Calculated properties

crystal & space group & theory & result \\
\hline
orthorhombic manganese distannide & Fddd, #70 & r2SCAN with spin–orbit coupling & orbital moments (spins along a, Mn) 0.023 μB; orbital moments (spins along c, Mn) 0.030 μB \\
tetragonal Fe2 Ge1 Mn2 Si1 Ti2 & P-4m2, #115 & r2SCAN with spin–orbit coupling & orbital moments (spins along c, Mn) 0.021 μB; orbital moments (spins along c, Fe) 0.051 μB; orbital moments (spins along a, Mn) 0.021 μB; orbital moments (spins along a, Fe) 0.051 μB \\
Cs2MnI2Br4 & I4/mmm & r2SCAN with spin–orbit coupling & orbital moments (spins along c, I) 0.023 μB; orbital moments (spins along c, Br) 0.009 μB; orbital moments (spins along a, Mn) 0.040 μB; orbital moments (spins along a, I) 0.087 μB \\
tetragonal Co1 Ni1 P2 Y1 & I-4m2, #119 & r2SCAN with spin–orbit coupling & orbital moments (spins along c, Ni) 0.019 μB \\
Na2MnSn2S6 & C2/m & r2SCAN with spin–orbit coupling & orbital moments (spins along [0.76 1 0.14], Mn) 0.005 μB; orbital moments (spins along [1 −0.26 −0.84], Mn) 0.004 μB \\
CaCrMnC2 & I-4m2 & r2SCAN with spin–orbit coupling & orbital moments (spins along c, Cr) 0.014 μB; orbital moments (spins along c, Mn) 0.018 μB; orbital moments (spins along a, Mn) 0.006 μB \\
rhombohedral Ba1 La2 Ni9 & R-3m, #166 & r2SCAN with spin–orbit coupling & orbital moments (spins along c, Ba) -0.003 μB; orbital moments (spins along a, Ba) -0.001 μB \\
trigonal Ga2 Mn2 S5 & P-3m1, #164 & r2SCAN with spin–orbit coupling & orbital moments (spins along [0.27 0.55 1], Mn) 0.006 μB; orbital moments (spins along a, Mn) 0.005 μB \\